DFT results

compound	symmetry	system	method	remark	result
ordered CdS0.5Se0.5	R3m, No. 160	biaxially strained by +3% in the (0001) plane	PBE+D3(BJ)	-	volume 27.8 Å³ per atom
NiMnRb3O4	Cmcm, No. 63	-	PBE+U	-	largest spin moment on one atom 3.780 μB
Ag2ZnGe	Fm-3m, No. 225	-	SevenNet-l3i5 (machine-learned potential)	without LO-TO splitting	highest zone-center phonon frequency 120 cm⁻¹
ordered Sn0.125Si0.875	Amm2, No. 38	biaxially strained by -2% in the (001) plane	DFT-PBEsol	-	theoretical band gap 0.00 eV
Y2PCl3	P4/mmm	-4.5% biaxial strain in the (100) plane, other dimensions held	PET-MAD-S 1.6 (machine-learned potential)	-	energy relative to the unstrained cell 66.90 meV/atom; mean in-plane stress, positive in tension -9.898 GPa
CaGe2SiS5	Cm, No. 8	-	MACE-MPA-0 (machine-learned potential)	without LO-TO splitting	highest zone-center phonon frequency 354 cm⁻¹
Al4Se3S	P3m1	-	optB88-vdW	-	hole mass (harmonic mean over directions) 0.447 m_e
NbIr2BiS8	Pmn21, No. 31	biaxially strained by -2% in the (001) plane	r2SCAN+D3(BJ)	-	lattice constant a 3.499 Å; lattice constant b 11.81 Å; lattice constant c 11.68 Å; density 6.488 g/cm³; mean distance to the nearest neighbour 2.406 Å; shortest distance from S to its first shell of neighbours 2.312 Å
HfTiV4H8	I-4	-	DFT (LDA)	-	density of states within about 0.4 eV of the Fermi level 0.524 states/eV per atom
Cd2TeS	Cm	-	DFT-r2SCAN	-	formation energy -0.66 eV per atom
WNbS4	P-6m2, No. 187	biaxially strained by -1% in the (0001) plane	GFN1-xTB (tight binding)	-	theoretical band gap 0.00 eV
NbHfN2	P-6m2, No. 187	with the lattice vectors of HfMoN2	LAK	-	density of states within about 0.2 eV of the Fermi level 0.473 states/eV per atom; mean Fermi velocity 5.654 10⁵ m/s